Computed values

According to LAK on r2SCAN geometries, an O atom (bonded to 1 In, 2 Ga and 1 Zn; 3.60 Å from the defect) at interstitial H (charge +1; as a hydroxyl; nearest metals Ga at 2.4 Å, Zn at 2.5 Å, Ga at 3.2 Å, Ga at 3.3 Å and In at 3.4 Å) in a-InGaZnO₄ (cooling rate 270 K/ps) (remark: such values missed their lab check; a learned potential made the glass) has a NQCC C_Q for ¹⁷O of 4.26 MHz.

According to r2SCAN on r2SCAN+rVV10 geometries, intact adsorbed Zr(NMe2)4 on clean Ge(100)-p(2×2) with buckled dimers (coverage 0.78 per nm²) has a ΔE_vac (adsorbate-covered minus adsorbate-free surface) of -1.32 eV.

At the DD-PBE0 on HSE06 geometries level, Ge on Al's site next to Hf on Al's site in wurtzite AlN (P63mc) (charge -1, spin 1/2, about Cs symmetry, nucleus: Al with 4 N at 1.86 to 1.90 Å, 3.33 Å from the atom with the most spin, mean of 2 alike) (remark: the isotropic part lacks core polarization) shows an isotropic hyperfine parameter a for ²⁷Al of 25.5 MHz and an axial part b of the aluminum-27 hyperfine interaction (A∥ = A_iso + 2b) of 1.49 MHz.

According to r2SCAN, an O atom (neighbours Ga at 1.90 Å (which has 4 O), Ga at 1.91 Å (3 O), In at 2.08 Å (4 O); 2.65 Å from the defect) at an O vacancy holding one H (charge 0; as H on metal; the missing O was bonded to 3 Ga; nearest metals Ga at 1.8 Å, Ga at 2.1 Å, Ga at 2.3 Å, Zn at 2.8 Å and Ga at 3.1 Å) in amorphous In-Ga-Zn oxide (In:Ga:Zn = 1:4:1) (remark: not checked against measurements; a learned potential made the glass; this form is never the stable one in HSE06) has a ¹⁷O isotropic hfcc of -62.4 MHz, a smallest-magnitude ¹⁷O A-tensor principal component of -54.0 MHz, a ¹⁷O HFC tensor principal value of intermediate magnitude of -54.2 MHz and a ¹⁷O hyperfine principal value (largest in magnitude) of -78.9 MHz.

At the r2SCAN level, tetragonal Sn (I4₁/amd) (white-tin-type structure, in shear on (110) along [001], other stresses relaxed) (remark: not checked against measurements; in r2SCAN an instability sets in before the peak) shows an engineering shear strain at peak shear stress of 12.2 %.

At the LAK on r2SCAN geometries level, a Ga atom (neighbours O at 1.82, 1.83, 1.83 and 1.94 Å; nearest metal In at 3.06 Å; 3.17 Å from the defect) at interstitial H (charge +1; as a hydroxyl; nearest metals Ga at 2.5 Å, In at 2.5 Å, Ga at 2.7 Å, In at 2.7 Å and Ga at 3.0 Å) in a-In-Ga-O (cation ratio In:Ga = 3:1) (remark: such values missed their lab check; a learned potential made the glass; includes a lasting rearrangement of the glass) shows a ⁷¹Ga quadrupolar coupling constant C_Q of 26.5 MHz and an electric-field-gradient (EFG) asymmetry η of 0.07.

At the DD-r2SCAN level, Cr on La's site in hexagonal La2O3 (P-3m1) (net spin 4 μB at charge -1 and 5 μB at charge -2, in a metastable form at charge -1) (remark: one charge is never the lowest (negative U); the spin is unsure) shows an E(-1/-2) - E_VBM of 4.88 eV and an E_CBM - E(-1/-2) of 1.16 eV.

At the r2SCAN+rVV10 level, the reaction Se-Se + H2 → Se-H + H-Se of one molecule with one Se-Se bond in As₂Se₃ glass (at one 2.37 Å bond picked as typical, with the attacked Se bonded to 1 Se and 1 As, and the leaving Se to 1 Se and 1 As at an angle of 101° to the bond) (remark: this method missed its lab check on reaction energies; a learned potential made the glass) shows a reaction free energy ΔG (T = 25 °C, p = 1 bar for each gas) of 0.49 eV, a reaction free energy ΔG (T = 400 °C, p = 1 bar for each gas) of 0.91 eV and a reaction free energy ΔG (T = 900 °C, p = 1 bar for each gas) of 1.45 eV.

According to rev-vdW-DF2, the reaction SiH2Cl2* → SiHCl2* + H* on Si-terminated tetragonal WSi2(112) precovered with 4.0 N(CH3)2 per nm² (1.24 nm² cell) (remark: this method missed its lab check on clean surfaces' barriers; the barrier may be too high, as the path starts above the reactants' lowest state) has a transition-state energy relative to the adsorbed reactant of 0.89 eV, an activation barrier for the back reaction starting from separately adsorbed products of 1.47 eV and a transition-state energy relative to the gas-phase reactant of 0.57 eV.

According to r2SCAN + transition-state theory, H_i defect in amorphous In-Si oxide, cation ratio In:Si = 14:1 (152-atom sample no. 3) (remark: a learned potential made the glass; the activation energy is too high, to judge by measurements on In-Ga-Zn oxides) has a log₁₀ D_q (cm² s⁻¹), q = +1, at 100 °C of -18.8, a log₁₀ D_q (cm² s⁻¹), q = +1, at 200 °C of -15.0, a log₁₀ D_q (cm² s⁻¹), q = +1, at 300 °C of -12.6 and a log₁₀ D_q (cm² s⁻¹), q = +1, at 400 °C of -10.9.

According to r2SCAN+rVV10, wurtzite GaN with Cr on 4.17% of the cation sites (stress-free, one quasi-random Ga46Cr2N48 cell, single domain) (remark: not checked against measurements; the gap is narrow, which makes responses unsure) has an elastic stiffness C11 of 336 GPa, an elastic stiffness C12 of 160 GPa, an elastic stiffness C13 of 103 GPa, an elastic stiffness C33 of 386 GPa and an elastic stiffness C44 of 91 GPa.

At the r2SCAN+rVV10 level, one Ne atom in HfAl₂O₅ glass (at one cell's lowest site, centred 2.25 Å from the nearest atom of the undisturbed glass, closest contact Ne to O 2.41 Å) (remark: not checked against measurements; a learned potential made the glass) shows a solution energy (relative to the free gas, negative if bound) of 0.51 eV and a zero-point energy (ZPE) contribution to the energy of solution of 0.04 eV.

According to LAK on r2SCAN geometries, an O atom (bonded to 2 Ga and 1 Zn; 3.76 Å from the defect) at interstitial H (charge +1; as a hydroxyl; nearest metals Zn at 2.4 Å, Ga at 2.4 Å, In at 2.6 Å, In at 2.6 Å and In at 2.7 Å) in amorphous multicomponent oxide with In, Ga and Zn cations in a mole ratio of 1:2:1 (remark: such values missed their lab check; a learned potential made the glass) has a NQCC C_Q for ¹⁷O of 6.05 MHz.

According to RPBE on r2SCAN geometries, a Nb interstitial in hexagonal AlTa₂C (P6₃/mmc) (remark: not checked against measurements; it pushes an atom of Al off its site) has a Nb defect formation energy (reference: elemental bulk Nb) of 2.72 eV.

At the r2SCAN+rVV10 level, the reaction H2S(g) → S(surface) + H2(g) on S-adsorbed Au(100) (θ = 5.9 S/nm², initially adsorbate-free surface) (1.34 nm² cell) (remark: this method missed its lab check; a rebuilt layer, which a real surface needn't reach) shows a mean energy change of the reaction on going from zero to this coverage of -0.46 eV.

At the r2SCAN with semicore states level, an O atom (bonded to 1 In and 2 Ga at 1.87 to 2.13 Å) in amorphous In-Ga oxide (In:Ga = 1:2) (defect-free, quenched sample 5) (remark: such values missed their lab check; a learned potential made the glass) shows a NQCC C_Q for ¹⁷O of 5.19 MHz.

At the rev-vdW-DF2 with HSE06 band edges level, a C atom occupying a Mg lattice site in rutile MgF₂ (with the pure elements as reservoirs) (remark: not checked against measurements) shows a midgap formation energy of 12.61 eV and a defect charge state q (E_F at midgap) of 0.00 e.

At the rev-vdW-DF2 level, the reaction Si(CH3)2* → SiCH3* + CH3* on Pt(111) shows a d(Si–C) at the transition state for the bond being cleaved of 2.12 Å, a magnitude of the imaginary vibrational wavenumber at the saddle point, slab kept rigid of 150 1/cm, a net QTAIM charge on the adsorbate in the transition state of 1.27 e and a ZPE difference between transition state and initial state of -0.01 eV.

According to PBEsol, a single Y adatom on Rh(110) has an energy change for site exchange with a surface atom of -0.014 eV.

According to ωB97M-V/SMD//B3LYP-D4, Si-Si oxidation in SiF₃-Si(SiH₃)(GeH₃)₂ (SiGe model cluster) by H₂O₂(aq) (3 further explicit waters, etchant at 1 mol/L, multistep oxidation) (remark: this method missed its lab check; the change with temperature is unreliable) has a Gibbs free energy barrier at 80 °C (largest rise from the reactants or any preceding minimum) of 76.6 kJ/mol and a log10 of the Eyring rate constant per bond (s⁻¹) at 80 °C and 1 M etchant of 1.5.

According to PBEsol on HSE06 geometries, Si on Hf's site next to Ti on Hf's site in HfO2 (Pca21) (charge +1, spin 1/2, about C1 symmetry, nucleus: O with 3 Hf at 2.00 to 2.23 Å, 2.79 Å from the atom with the most spin) (remark: a lower, rearranged state exists; the electron may be partly the host's own) has a ¹⁷O hyperfine coupling (A_xx + A_yy + A_zz)/3 of -4.84 MHz, an electron–nuclear dipolar coupling constant T for ¹⁷O (A∥ = A_iso + 2T) of -8.74 MHz, a C_Q(¹⁷O) of 1.66 MHz and a ∫(ρ↑ − ρ↓) dV over the atom's Voronoi cell of 0.054 electrons.

At the r2SCAN with HSE06 band edges level, F on Sb's site in Al8SbAs7 (F-43m) (an ordered alloy, with the pure elements as reservoirs) (remark: not checked against measurements) shows a midgap formation energy of -2.22 eV and a defect charge state q (E_F at midgap) of 0.00 e.

According to HSE06 ΔSCF on r2SCAN+rVV10 geometries, a C atom (in a molecule with no bond to the surface; bonded to 2 H, O and C; one of 3 alike) of intact adsorbed (3-aminopropyl)triethoxysilane on hydroxylated α-Al₂O₃(0001) surface with 15.3 bridging OH groups per nm² (coverage 0.73 per nm²) (remark: not checked against measurements) has a core-level C 1s binding-energy shift (relative to C bonded to 2 H, O and C in gaseous APTES) of -0.49 eV.

According to one-shot HSE06 on r2SCAN+rVV10 orbitals and geometries, a polar o-phase (Pca21) ZrO₂ (111) film with 6 layers of metal ions and vacuum on both sides (polar axis c, with 1 × (OH⁻ added on the positive face and H⁺ added on the negative face), doped with 2 N for O and 1 O vacancy per 46 Å² cell, dopants in the outermost cation layer at the polarization's negative face) (remark: not checked against measurements; includes a lasting rearrangement of the host; sensitive to the arrangement of H; the k-mesh can miss a band edge) has an ionisation energy E_I on the P+ side of 6.79 eV, an ionization energy of the negative polar surface of 6.58 eV, an E_vac − E_CBM at the positive polar face of 2.03 eV, an electron affinity of the negative polar surface of 1.82 eV and a theoretical VBM–CBM gap (counting any surface states) of 4.76 eV.